Simulation summary

Compound & Space group & System & Method & Result \\
\hline
antiperovskite Cr$_{3}$NPt & - & B atom occupying a N lattice site, 1 out of 8 & PBEsol+DMFT & maximum long-time d-shell magnetic moment in the paramagnetic phase 0.848 Bohr magnetons; maximum instantaneous local moment of a d shell 2.210 Bohr magnetons \\
Al$_{2}$CoFe & - & film with its surfaces parallel to the (110) planes, ≈8 Å thick, Co → Pt substitution at the outermost Co sites & PBEsol+DMFT & maximum long-time d-shell magnetic moment in the paramagnetic phase 1.201 Bohr magnetons; maximum instantaneous local moment of a d shell 1.946 Bohr magnetons; mass enhancement factor 2.152 \\
Rh$_{3}$Ti$_{5}$ & Im$\bar{3}$m & - & PBEsol+DMFT & maximum long-time d-shell magnetic moment in the paramagnetic phase 0.409 Bohr magnetons; maximum instantaneous local moment of a d shell 1.710 Bohr magnetons \\
TaMo & P4mm & neutral Ta vacancy (next to 8 Mo), 24-atom cell & PBEsol+DMFT & maximum long-time d-shell magnetic moment in the paramagnetic phase 0.126 Bohr magnetons; maximum instantaneous local moment of a d shell 1.768 Bohr magnetons \\
GeNi$_{3}$PtSi$_{3}$ & R3 & - & PBEsol+DMFT & maximum long-time d-shell magnetic moment in the paramagnetic phase 0.000 Bohr magnetons; maximum instantaneous local moment of a d shell 0.961 Bohr magnetons \\
CoNi$_{3}$Pt$_{3}$ & R3m & (11$\bar{2}$0) slab, d$_{slab}$ = 4.0 Å & PBEsol+DMFT & maximum long-time d-shell magnetic moment in the paramagnetic phase 1.711 Bohr magnetons; maximum instantaneous local moment of a d shell 1.959 Bohr magnetons; mass enhancement factor 3.205 \\
antiperovskite InNNi$_{3}$ & - & Zn atom occupying an In lattice site, 1 out of 8 & PBEsol+DMFT & maximum long-time d-shell magnetic moment in the paramagnetic phase 0.047 Bohr magnetons; maximum instantaneous local moment of a d shell 1.018 Bohr magnetons \\
CaRhAsF & P4/nmm & (101) surface, 10.8 Å film & PBEsol+DMFT & maximum long-time d-shell magnetic moment in the paramagnetic phase 0.039 Bohr magnetons; maximum instantaneous local moment of a d shell 1.162 Bohr magnetons; mass enhancement factor 1.048 \\
Mn4SnSb3 & P-6m2 & - & PBEsol+DMFT & maximum long-time d-shell magnetic moment in the paramagnetic phase 2.889 Bohr magnetons; maximum instantaneous local moment of a d shell 3.168 Bohr magnetons \\
SrCuCrS3 & P21/m & neutral Cu interstitial, 24-atom cell & PBEsol+DMFT & maximum long-time d-shell magnetic moment in the paramagnetic phase 3.868 Bohr magnetons; maximum instantaneous local moment of a d shell 3.982 Bohr magnetons \\
Pt2PdNi5 & R3m & Co substituting for Ni (site 4 of 5), 20% Co & PBEsol+DMFT & maximum long-time d-shell magnetic moment in the paramagnetic phase 1.638 Bohr magnetons; maximum instantaneous local moment of a d shell 1.928 Bohr magnetons \\
Ag$_{3}$Au$_{12}$Mn & P4/mmm & Zn atom occupying an Ag lattice site (site 1 of 2), 1 out of 6 & PBEsol+DMFT & maximum long-time d-shell magnetic moment in the paramagnetic phase 3.934 Bohr magnetons; maximum instantaneous local moment of a d shell 4.008 Bohr magnetons \\